DFT results

## Sc3InGaN5 in Imm2
DFT-PBEsol results
remark: doubtful
mean electronic relative permittivity: 9.525
long-wavelength refractive index (mean over directions): 3.086

## ordered Cs2AuP0.5As0.5 in Amm2, no. 38
DFT-r2SCAN results
hole mass (harmonic mean over directions): 0.907 m_e
highest zone-centre vibration of the computed cell: 288.3 cm⁻¹